Calculated properties

Compound  Space group  System  Method  Remark  Result
amorphous In-Zn oxide (In:Zn = 2:1)  -  O atom (bonded to 2 In and 1 Zn; 2.69 Å from the defect) at an O vacancy holding two H (charge 0; as two H on metals; the missing O was bonded to 1 In and 2 Zn; nearest metals Zn at 2.0 Å, In at 2.1 Å, Zn at 2.3 Å, In at 3.4 Å and In at 3.4 Å)  LAK on r2SCAN geometries  such values missed their lab check; a learned potential made the glass  ¹⁷O QCC (C_Q) 4.98 MHz
Si/Ti-terminated TiSi(210) with O in a subsurface interstitial position  -  axes b < c < a, the most weakly bound atom of an adsorbed layer of 10.3 O atoms/nm² (10 per cell), with the others left on the surface, most stable site 2.15 to 4.3 Å deep  rev-vdW-DF2  this method missed its lab check on pure metals  relative energy vs. surface O 1.83 eV
gaseous pyridine  -  -  binary-encounter-Bethe (BEB) theory on G0W0 levels//ωB97X-D3(BJ)  not checked against measurements  E(σ_max) for electron-impact ionization 75 eV
manganese substituted on a Ti site at the CSL interface between C54-type TiSi₂(001) and Si-terminated 3C-SiC(111)  -  lowest-energy configuration, one solute atom per 0.59 nm² of interface, 3:7 surface-cell coincidence, in-plane rotation of 10.7°, in-plane strains of 1.6% and 1% in SiC, a the shortest and c the longest lattice vector  r²SCAN  an idealized interface, with no sites tried inside the SiC  distance from the Mn solute to the nearest Si atom 2.37 angstrom; distance from the Mn solute to the nearest Ti atom 3.04 angstrom; Bader charge on the Mn solute atom 0.21 e; magnetic moment of the Mn solute (Hirshfeld) 2.34 μB; manganese solute atomic volume from Voronoi analysis 13.7 Å^3
arsenic dangling bond with two Ga back-bond neighbors near the interface between Al2O3 and As-terminated GaAs(001)  -  0.7 Å into the GaAs from interface 1, the upper As-terminated (001) face of GaAs against Al2O3, total charge 0, reaction: among the atoms of As-H + HF, a step that breaks As-H and F-H and forms As-As and H-H  HSE  one path at one site in one model; a more direct path may be much lower; a doubtful saddle; no saddle lies above both ends; not checked against measurements  saddle-point energy measured from the neutral passivated site and a gas-phase HF molecule at infinite separation -0.05 eV
Zr(CH₃)₂* + H* → Zr(CH₃)* + CH₄* at the Si-terminated (021) facet of ZrSi₂, Miller indices referred to axes c < a < b  -  -  harmonic transition-state theory on r2SCAN+rVV10//rev-vdW-DF2  the same calculation in rev-vdW-DF2 missed its lab check on barriers; the saddle is only one stage's, and another may be higher; DFT didn't follow the whole path  log10 of the site-normalized forward rate constant in s⁻¹ at unit coverages, 200 °C 0.8; log10 of the site-normalized forward rate constant in s⁻¹ at unit coverages, 300 °C 3.1; log10 of the site-normalized forward rate constant in s⁻¹ at unit coverages, 400 °C 4.6; log10 of the reverse rate coefficient in s⁻¹ per surface site at 300 °C, for unit coverages of the reacting species 2.4
the reaction Ru(acac)3* → Ru(acac)2* + acac* on Al-terminated RuAl(100) precovered with 2.5 CH3 per nm²  -  1.61 nm² cell, acac: acetylacetonate  rev-vdW-DF2  this method missed its lab check on clean surfaces' barriers; any barrier to entering the layer is left out; DFT didn't follow the whole path  transition-state energy referenced to the vapor-phase reactant -3.50 eV
zircon-type HfSiO₄  -  phosphorus–titanium defect pair (PSi–TiHf), charge 0, spin 1/2, about C2v symmetry, nucleus: Si with 4 O at 1.63 Å, 3.5 Å from the atom with the most spin, mean of 2 alike  PBEsol on HSE06 geometries  the isotropic part lacks core polarization  ²⁹Si isotropic hyperfine coupling constant -7.84 MHz; anisotropic ²⁹Si hyperfine constant b (A∥ = a + 2b) -0.62 MHz
the gas-phase oxidative addition Ru(CH2CHCHCH2)(CO)2 + CH3CH2I → Ru(CH2CHCHCH2)(C2H5)I(CO)2  -  -  PBE0-D3(BJ)//ωB97X-D3(BJ)  the same calculation in ωB97M-V missed its lab check on activation energies; backside and radical paths weren't searched  singlet TS enthalpy relative to isolated reactants (T = 298 K) 50.8 kJ mol⁻¹
diamond cubic Si  Fd-3m  As on Si's site next to interstitial N, net spin 0 μB at charge +2 and 1 μB at charge +1  HSE  one charge is never the lowest (negative U); the pair isn't bound at some charges; such values missed their lab check  Franck–Condon shift d_FC in charge state +2, from the geometry of charge state +1 0.15 eV; Huang–Rhys factor S for relaxation in charge state +2 from the geometry of charge state +1 6.4; 1D effective phonon energy ħΩ, charge +2, +2/+1 CCD 23 meV; Franck–Condon shift d_FC in charge state +1, from the geometry of charge state +2 0.10 eV; Huang–Rhys factor S for relaxation in charge state +1 from the geometry of charge state +2 4.2; 1D effective phonon energy ħΩ, charge +1, +2/+1 CCD 24 meV
m-HfO₂  -  nitrogen–yttrium defect pair (NO–YHf), charge +3, spin 1/2, on the O site with 3 Hf at a mean 2.08 Å, about C1 symmetry, nucleus: O with 4 Hf at 2.12 to 2.26 Å, 2.53 Å from the atom with the most spin  r2SCAN on HSE06 geometries  -  electric quadrupole interaction constant eQV_zz/h of O-17 -0.96 MHz; Voronoi spin population of the atom 0.020 electrons
HfN  Fm-3m  substitutional iron on the hafnium site (FeHf), chemical-potential range limited by precipitation of the pure elements or by vacancies forming spontaneously, without other compounds as competing phases  RPBE on r2SCAN geometries  not checked against measurements  defect formation energy of dissolved Fe, Hf-rich chemical potentials, bulk Fe reference 2.43 eV; defect formation energy of dissolved Fe, N-rich chemical potentials, bulk Fe reference 1.66 eV
β-ZrF4(100) with one added ZrF4 unit  -  ligand transfer F* + TiCl4 → Cl* + TiFCl3, which hands Cl to the added Zr atom (originally bonded to 6 F), 1.54 nm² cell  HSE06-D3(BJ)//r2SCAN+rVV10  r2SCAN+rVV10 missed its lab check on barriers; a higher saddle may lie on the way; a lower path may exist; the saddle may be that of another motion  barrier height measured from the adsorbed state 0.17 eV; energy of the TS referenced to the separated reactants -0.83 eV
SiHCl₃ adsorbate on the Si termination of Mo₃Si(110) with an existing CO adlayer (3.0 CO nm⁻²)  -  1.35 nm² surface supercell  rev-vdW-DF2  -  net Bader charge of the adsorbate 0.00 e; work function shift upon adsorption -0.22 eV; highest adsorbate normal-mode frequency (harmonic approximation) 2083 cm^-1
tetragonal TiSrO₃  -  substitutional iridium on the titanium site (IrTi), charge +2, spin 3/2, about C1 symmetry, nucleus: O with 2 Ti at 1.87 to 2.05 Å and 2 Sr at 2.67 to 2.69 Å, 4.28 Å from the atom with the most spin, mean of 2 alike  PBEsol on HSE06 geometries  some of the distortion may be the host's own  ¹⁷O isotropic hyperfine coupling constant -0.40 MHz; anisotropic ¹⁷O hyperfine coupling constant b (A∥ = a + 2b) -0.85 MHz; electric quadrupole interaction constant eQV_zz/h of O-17 -0.56 MHz; Voronoi spin population of the atom 0.015 electrons
4H-SiC(0001), with one OH on each top Si atom  -  ordered monolayer of the aminosilane C11H19NSi (O-H* + R-SiMe2(NMe2) → O-SiMe2R* + HNMe2, R = benzyl), 3.05 molecules per nm², 2 per cell  optB88-vdW on rev-vdW-DF2 geometries  not checked against measurements; on the hexagonally stacked one of this polytype's two terraces  reaction energy per molecule relative to the uncoated surface and gas-phase molecules (negative = favorable) -0.76 eV